Crystal	Case	Functional	Remark	C$_{Q}$(⁶⁷Zn) [MHz]	Voronoi spin population of the atom [electrons]
wurtzite zinc oxide	pair made of a Zn monovacancy and S incorporated on the O sublattice, charge -1, spin 1/2, about Cs symmetry, nucleus: Zn with 4 O at 1.90 to 2.03 Å, 4.14 Å from the atom with the most spin, mean of 2 alike	DD-PBE0 on HSE06 geometries	this charge is never the stable one	-15.1	0.001